Computed values

rhombohedral lanthanum aluminate (11-20) with a B2 YbIn(110) overlayer by r2SCAN+rVV10 (remark: this method failed a lab check: work of separation) → work per unit area to separate the interface into two free surfaces 1.98 J m⁻²
orthorhombic Ti9Se2(010)/cubic germanium telluride (100) interface by r2SCAN+rVV10 with HSE06 band edges (remark: this method failed a lab check: a barrier's change between two metals on one substrate) → electron barrier height 0.19 eV, hole barrier height 0.09 eV
P63/mmc Tc(10-10) on Fm-3m PbS(100) by r2SCAN+rVV10 → smallest cross-interface atomic separation 2.30 Å, interface dipole 0.40 eV
InxAl1−xN (x = 0.0625)/gallium nitride heterostructure (substrate: AlN(0001)) by HSE06 + spin-orbit coupling (remark: this method failed a lab check: barrier for holes) → valence band discontinuity ΔEv (positive if higher in the first layer) -0.681 eV
crystalline CrW on amorphous HfSiO4 with 4.5 O/nm² between them by DFT-r2SCAN (remark: a learned potential made the glass; this method failed its lab check) → effective work function 4.764 eV
VPt on Ge(110) by r2SCAN with HSE06 band edges (remark: this method failed its lab check) → electron barrier height 0.51 eV, hole barrier height 0.15 eV
MgS0.125Se0.625Te0.25/MgS0.625Se0.1875Te0.1875 heterostructure (substrate: InP(001)) by HSE06 + spin-orbit coupling → conduction band discontinuity ΔEc (positive if higher in the second layer) 0.046 eV, theoretical band gap of the first layer 2.864 eV, theoretical band gap of the second layer 3.263 eV
molybdenum(110)/Al-terminated Ti2AlN(0001) (211 MAX type) by r2SCAN+rVV10 → vertical distance across the interface 2.18 Å
hexagonal cadmium selenide (0001)A with a 3C-Ag(111) overlayer by r2SCAN+rVV10 → smallest cross-interface atomic separation 2.86 Å, interface dipole 0.05 eV
monoclinic alumina(100) with an antiferroelectric lead zirconate (001) overlayer by r2SCAN+rVV10 → work per unit area to separate the interface into two free surfaces 1.83 J m⁻², smallest cross-interface atomic separation 1.92 Å, interface dipole -1.23 eV
ScNi on 4H-SiC(0001) by DFT-r2SCAN → interfacial energy γ 1.08 J m⁻²
single-layer zirconium triselenide/aluminum(100) interface by r2SCAN+rVV10 with HSE06 band edges (remark: the sheet didn't stay whole; this method failed a lab check: a barrier's change between two contacts, against spectra) → electron barrier height 0.175 eV, hole barrier height 1.049 eV
cubic potassium nickel trifluoride (110) with an orthorhombic platinum silicide (101) overlayer by r2SCAN+rVV10 → smallest cross-interface atomic separation 2.27 Å, interface dipole -0.06 eV
AlxGa1−xAs (x = 0.8125)/zinc selenide heterostructure (substrate: GaAs(110)) by HSE06 + spin-orbit coupling → valence band discontinuity ΔEv (positive if higher in the first layer) 0.615 eV, theoretical band gap of the first layer 1.961 eV, theoretical band gap of the second layer 2.318 eV
monoclinic vanadium pentoxide (001) with a yellow thallium iodide (001) overlayer by r2SCAN+rVV10 → work per unit area to separate the interface into two free surfaces 0.30 J m⁻², smallest cross-interface atomic separation 2.63 Å, interface dipole -1.46 eV
cubic zirconia(111) with a body-centered cubic niobium(110) overlayer by r2SCAN+rVV10 (remark: this method failed a lab check: work of separation) → work per unit area to separate the interface into two free surfaces 2.07 J m⁻²